DFT results

Q: What does DFT-PBEsol give for F₆MgMn (P312)?
A: The mean atomic volume is 11.1 Å³/atom.

Q: What does DFT (r2SCAN) give for Al₃Mo₂ (I4/mmm) (-2.4% (001) biaxial strain)?
A: The out-of-plane strain normal to (001) is 2.262 %.

Q: What does DFT-PBEsol give for B₂BaHfO₆ (R3̄)?
A: The elastic stiffness c13 is 70.41 GPa, the elastic stiffness c33 is 88.45 GPa, the elastic stiffness c44 is 23.97 GPa, the ν_VRH is 0.317, the isotropic aggregate VP is 5.256 km s⁻¹ and the aggregate shear-wave velocity VS is 2.721 km s⁻¹.

Task: estimate the hybrid DFT (HSE06) result for Al₂LaO₆Sc (P4/mmm).
Answer: calculated direct gap Eg,dir 4.080 eV

Task: estimate the DFT-PBEsol result for Pd6Au5In (P2/m) (on the lattice of Pd6Au5Ag).
Answer: ⟨dNN⟩ 2.791 Å and mean bond length between the In site and its 12 nearest neighbours 2.807 Å

Task: estimate the AM05 result for Ba₂OS₃Sn (Immm).
Answer: bulk elastic modulus 62 GPa

Task: estimate the SevenNet-0 (machine-learned potential) result for CdHg2ZnS4 (P1).
Answer: shear modulus (VRH average) 15.62 GPa, aggregate Young's modulus Y (VRH) 42.65 GPa, highest Γ-point phonon frequency of the simulation cell 280.6 1/cm, total energy with respect to the I4̄2m-ordered phase 3.991 meV per atom, ν_VRH 0.365 and isotropic aggregate VP 3.541 km s⁻¹

Q: What does DFT (r2SCAN) give for IrS₂ (P4₂/mnm)?
A: The formation energy is -0.30 eV per atom.
Experimentally, IrS2 (Pnma) has a formation enthalpy of -34.6 kcal/mol (298 K).